r2SCAN meta-GGA gives Mo3Te3I (R-3) a crystallographic density D_x of 6.97 g cm⁻³, an E_compound − E_competing phases of -6 meV atom⁻¹, a cohesive energy of 3.90 eV/atom and an electronic density of states at the Fermi level N(E_F) of 0.41 per eV per atom.
r²SCAN+rVV10 gives Mg₂CdAs₂ (No. 6) a shear modulus of elasticity of 18 GPa and an E-modulus of 49 GPa.
r2SCAN meta-GGA predicts that SrCoIn4Sn (P4/mmm) (no spin) has a shear modulus of elasticity of 27 GPa and an E-modulus of 70 GPa.
r2SCAN meta-GGA predicts that YbU₂ON₂ (No. 139) has a maximum on-site magnetic moment of 1.57 μ_B, a net magnetization of 0.00 T, an abs(P(E_F)) of 0.0 % and a lowest energy among non-FM spin configurations, referenced to FM of -6 meV per magnetic atom.
r2SCAN meta-GGA predicts that La₃YO₆ (No. 6) has a net spin moment of 0.00 μB/atom.
r²SCAN+rVV10 gives U₃MoSb₅ (No. 193) a maximum on-site magnetic moment of 2.55 μ_B, a net magnetization of 0.23 T, an abs(P(E_F)) of 25 % and a lowest energy among non-FM spin configurations, referenced to FM of -4 meV per magnetic atom.
HSE06 hybrid DFT predicts that ZnRh2O4 (Fd-3m) has a computed energy gap of 2.90 eV. Measurements on it find a band gap of 2.1 eV (normal spinel, approximate value, ligand-field gap).
HSE06 hybrid DFT gives NaScF4 (I41/a) a computed minimum vertical gap between the valence and conduction bands of 8.67 eV.
r2SCAN meta-GGA gives Ca₃ReC₃ (No. 176) a maximum on-site magnetic moment of 0.20 μ_B, a net magnetization of 0.09 T, an abs(P(E_F)) of 82 % and a lowest energy among non-FM spin configurations, referenced to FM of 12 meV per magnetic atom.
r2SCAN meta-GGA gives V3Ni5Pt4 (I4/mmm) a crystallographic density D_x of 13.41 g cm⁻³, an E_compound − E_competing phases of 9 meV atom⁻¹, a cohesive energy of 5.37 eV/atom and an electronic density of states at the Fermi level N(E_F) of 0.66 per eV per atom.
r2SCAN meta-GGA predicts that Gd2Ni2In (Cmmm) has a bulk modulus B of 81 GPa.
r²SCAN+U predicts that NaCo₂SbO₆ (No. 43) (NSP calculation) has a crystallographic density D_x of 5.58 g cm⁻³.
r²SCAN+rVV10 gives TlBiGeS₄ (No. 14) a net spin moment of 0.00 μB/atom.
r2SCAN meta-GGA predicts that VMnNi2Sb2 (P-4m2) has a net spin moment of 1.00 μB/atom.
DFT (PBE) predicts that LuFeH₃ (No. 63) has a crystallographic density D_x of 8.91 g cm⁻³, an E_compound − E_competing phases of 81 meV atom⁻¹, a cohesive energy of 3.56 eV/atom and an electronic density of states at the Fermi level N(E_F) of 0.16 per eV per atom.
r²SCAN+rVV10 gives Li₂ZrCl₆ (No. 148) a computed energy gap of 3.94 eV.
r2SCAN meta-GGA predicts that orthorhombic YFeO₃ has a largest altermagnetic band splitting of 0.08 eV, a mean altermagnetic band splitting of 0.017 eV and an altermagnetic (AM) stabilisation energy ΔE = min(E_non-AM) − min(E_AM) of 35.8 meV per magnetic atom.
r²SCAN+rVV10 gives NaH2BCO5 (P21) a crystallographic density D_x of 2.30 g cm⁻³, an E_compound − E_competing phases of 27 meV atom⁻¹ and a cohesive energy of 5.17 eV/atom.
r²SCAN+rVV10 gives AgCd₂InSe₄ (No. 7) a cell volume per atom of 28.0 Å³ per atom.
r2SCAN meta-GGA predicts that ZrNiGe (Pnma) has a cell volume per atom of 15.5 Å³ per atom.
DFT (PBE) gives ScMg₂Ir₂Ga₃ (No. 187) a net spin moment of 0.00 μB/atom.
HSE06 hybrid DFT gives ordered Cd₀.₂₅Zn₀.₇₅Te (No. 121) a net spin moment of 0.00 μB/atom.
DFT (PBEsol) gives U₂PN₂ (No. 164) a ΔE(f → empty bands) in the Hubbard-I limit of 2.7 eV.
HSE06 hybrid DFT predicts that CaGeP₂ (No. 122) has a cell volume per atom of 23.1 Å³ per atom.
r²SCAN+rVV10 predicts that PbMg(CO₃)₂ (No. 148) has a computed energy gap of 4.82 eV.
r2SCAN meta-GGA gives SrPt₂Cu₃ (No. 191) an enthalpy of formation of -0.38 eV/atom.
r²SCAN+U predicts that BaV(PO4)2 (C2/m) has a maximum on-site magnetic moment of 0.80 μ_B, a net magnetization of 0.00 T and a lowest energy among non-FM spin configurations, referenced to FM of -2 meV per magnetic atom.
r²SCAN+U gives MgNi₃Ge₂O₈ (No. 166) a net spin moment of 0.00 μB/atom.
the Bethe-Salpeter equation (on r²SCAN's bands) predicts that tetragonal SrTiO₃ has a BSE binding energy of the lowest singlet exciton of 0.386 eV, an energy of the first non-dark singlet exciton relative to the lowest singlet of 336 meV and a singlet–triplet exchange splitting of the lowest exciton of 19.0 meV.
r²SCAN+rVV10 predicts that CuFeSiO₄ (No. 43) has a cell volume per atom of 10.2 Å³ per atom.
DFT (PBE) gives InI (No. 63) a net spin moment of 0.00 μB/atom.
r²SCAN+D4 predicts that PSF₃ (No. 14) has an enthalpy of formation of -2.12 eV/atom.